tetragonal Sc3SiO (P4/mbm, #127) / r²SCAN+rVV10 / DOS near EF (about ±0.4 eV): 0.560 states/eV per atom
Mg2Y6Ga3Si (I4mm), -2.4% biaxial strain in the (001) plane, other dimensions held / SCAN / DOS near EF (about ±0.4 eV): 0.584 states/eV per atom
tetragonal Mn2C (I4/mcm, #140) / HSE03 (remark: doubtful: it relaxed to a cell whose proportions differ from the given one's by over 8%) / DOS near EF (about ±0.4 eV): 0.487 states/eV per atom / spin polarisation of the electronic states near the Fermi level: -19.31 % / highest phonon frequency at q = 0 for the cell used in the calculation: 507.9 cm-1 / largest atomic spin magnetic moment: 3.583 Bohr magnetons
tetragonal CoNi3Ga4Ge4 (I-42m, #121), under uniaxial strain of -3.6% in the [110] direction, other dimensions fixed / GGA-PBEsol / DOS near EF (about ±0.4 eV): 0.466 states/eV per atom / strain energy Es: 12.06 meV atom⁻¹ / uniaxial stress σ (positive in tension): -7.799 GPa
cubic TiTe2 (Fd-3m, #227) / WC / DOS near EF (about ±0.4 eV): 0.540 states/eV per atom
trigonal PbGe9Si2 (P3m1, #156) / HLE17 / DOS near EF (about ±0.4 eV): 0.110 states/eV per atom
orthorhombic Cu2HgSnSe2Te2 (Fmm2, #42) / LAK / DOS near EF (about ±0.4 eV): 0.136 states/eV per atom
HfV5C3N3 (P3m1) / r²SCAN+SOC / DOS near EF (about ±0.4 eV): 0.488 states/eV per atom
monoclinic Y6In3PN2 (C2/m, #12), with the lattice vectors of Sc6In3PN2 / vdW-DF2 / DOS near EF (about ±0.4 eV): 0.444 states/eV per atom
cubic Ni4In7Sn (P-43m, #215) / GGA-PBEsol (remark: doubtful) / DOS near EF (about ±0.4 eV): 0.452 states/eV per atom / NiSn2–NiIn2 mixing energy (Fm-3m endmembers as reference): -4.988 meV atom⁻¹
monoclinic LiSn (P2/m, #10) / GGA-PBEsol / DOS near EF (about ±0.4 eV): 0.290 states/eV per atom
SrAlO3 (Pm-3m) / GGA-PBEsol / DOS near EF (about ±0.4 eV): 0.730 states/eV per atom / highest phonon frequency at q = 0 for the cell used in the calculation: 706.4 cm-1
monoclinic HfZrPtTe4S2 (Cm, #8) / vdW-DF-cx / DOS near EF (about ±0.4 eV): 0.346 states/eV per atom
LuScTi4Co6 (I4/mmm) / BLYP+SOC / DOS near EF (about ±0.4 eV): 0.942 states/eV per atom / largest atomic spin magnetic moment: 0.773 Bohr magnetons / maximum absolute local orbital moment: 0.036 Bohr magnetons
orthorhombic MnWB4 (Immm, #71) / r²SCAN / DOS near EF (about ±0.4 eV): 0.387 states/eV per atom / spin polarisation of the electronic states near the Fermi level: 26.13 % / highest phonon frequency at q = 0 for the cell used in the calculation: 860.0 cm-1 / largest atomic spin magnetic moment: 3.475 Bohr magnetons
orthorhombic Sc9Hf2Zr (Immm, #71) / r²SCAN / DOS near EF (about ±0.4 eV): 1.500 states/eV per atom / highest phonon frequency at q = 0 for the cell used in the calculation: 208.9 cm-1 / Sc3Zr–Sc3Hf mixing energy (I4/mmm endmembers as reference): 0.454 meV atom⁻¹